SrPtSnGe2 [I4mm, #107] | DFT (r2SCAN) | absorption cross section per unit volume of a small sphere in water from 400 to 700 nm 16 μm²/μm³ | absorption cross section per unit volume of a small sphere in water from 700 to 1350 nm 5.9 μm²/μm³